{"formula": "Zr4AuGa", "sg": "P4/mcc", "xc": "DFT-PBEsol", "cell volume per atom [Å3/atom]": 20.1}
{"formula": "TiIr2Co3Al2", "sg": "P-4m2", "case": "neutral missing Co atom (14-fold site), cell size N_atoms = 32", "xc": "DFT-r2SCAN", "mean density of states in a window of roughly ±0.4 eV centred on E_F [states/eV per atom]": 0.428, "spin polarisation near the Fermi level [%]": -17.34, "highest spin moment of any atom [μB]": 2.227}
{"formula": "Fr2HgF2Cl2", "sg": "I4/mmm", "case": "(100) face, 12.4 Å thick layer", "xc": "DFT-HSE06", "specific surface energy [J m⁻²]": 0.16}
{"formula": "TaB2", "sg": "P-3m1", "case": "Cu substituting for Ta, 1 in 18", "xc": "PET-OMat-S (machine-learned potential)", "substitutional energy [eV]": 2.37}
{"formula": "3R-WS2", "case": "isolated sheet, 3 layers thick", "observed": "bulk WS2 (3R, R3m): smallest direct gap 2.06 eV (77 K, A exciton transition energy, exciton binding not added)", "xc": "r2SCAN+rVV10", "computed direct band gap [eV]": 1.847}
{"formula": "Zr4Ag", "sg": "I4/m", "xc": "DFT-r2SCAN", "mean density of states in a window of roughly ±0.2 eV centred on E_F [states/eV per atom]": 0.979}
{"formula": "Pb6SeS5", "sg": "P-62m", "xc": "MACE-MPA-0 (machine-learned potential)", "cell volume per atom [Å3/atom]": 28.1}
{"formula": "Hf2Zr2TiSe10", "sg": "Cm", "case": "sheet, 1 layer", "xc": "DFT-r2SCAN", "remark": "doubtful: it includes the strain energy of another functional's geometry", "E_f [eV/atom]": -1.48}
{"formula": "Ti2WNi", "sg": "P4/mmm", "case": "(110) surface, 8.8 Å film", "xc": "DFT-HSE06", "work function Φ [eV]": 4.41}
{"formula": "LaAg2O4", "sg": "I41/a", "case": "neutral interstitial He, 28-atom cell, chemical potentials of the pure elements", "xc": "DFT-r2SCAN", "defect formation enthalpy ΔH_f [eV]": 2.08}
{"formula": "MgCd3Zn2O6", "sg": "R3", "case": "neutral missing O atom (site 4 of 4), cell size N_atoms = 24", "xc": "DFT-HSE06", "computed largest gap near E_F [eV]": 1.635, "computed energy separation between the highest filled and lowest empty states [eV]": 1.635}
{"formula": "CsRbMgFeH6", "sg": "P3m1", "xc": "DFT (LDA)", "aggregate shear-wave velocity V_S [km s⁻¹]": 2.018, "Debye temperature Θ_D from the average sound velocity [K]": 274.0}
{"formula": "V5Ru6Si", "sg": "Cmmm", "xc": "MACE-MPA-0 (machine-learned potential)", "K_0 [GPa]": 240}
{"formula": "Bi3PS3", "sg": "P21/m", "case": "(010) face, 10.2 Å thick layer", "xc": "PBEsol+D3(BJ)", "ionization potential (IP) [eV]": 4.77}
{"formula": "Hf2CrB6", "sg": "P6/mmm", "case": "(10-10) face, 4.6 Å thick layer", "xc": "SevenNet-0 (machine-learned potential)", "specific surface energy [J m⁻²]": 2.84}
{"formula": "Hf6Fe5Ni", "sg": "Immm", "case": "(001) surface, 13.2 Å film", "xc": "DFT-HSE06", "work function Φ [eV]": 4.26}